DFT results

compound, system, theory, remark, stable charge state at the VBM of 4H-SiC [e], lowest-formation-energy charge state at the 4H-SiC conduction band minimum [e]
O interstitial at SiO₂/4H-SiC interfaces on the two polar faces, "0.6 Å into the amorphous SiO2 from interface 2, the C face, (000-1), of 4H-SiC against SiO2, bonded to 1 C + 2 Si at charge +2, bonded to 2 Si at charge -2", DFT-HSE06, one site in one model; shallow levels aren't counted, 0.00, -2